We ran MACE-MPA-0 (machine-learned potential) on barium palladium phosphide (BaPdP) (I41md) and found that its volume per atom is 24.5 Å3/atom.
When CdZn4S2Se3 (Imm2) is calculated with PBEsol, the lowest zone-centre optic mode frequency (negative when imaginary) is 43.58 cm⁻¹.